DFT results

Na3RhCl6 in P-31c, electrons as charge carriers / HSE06 with spin–orbit coupling / highest power factor over relaxation time (300 K): 10 ×10¹⁰ W/(m K² s) / highest power factor over relaxation time (600 K): 11 ×10¹⁰ W/(m K² s) / highest power factor over relaxation time (900 K): 10 ×10¹⁰ W/(m K² s)
CdAlCl4 in P-1 / r2SCAN+rVV10 / rms displacement at 298 K (Cl, a): 0.182 Å / rms displacement at 298 K (Cl, b): 0.182 Å / rms displacement at 298 K (Cl, c): 0.179 Å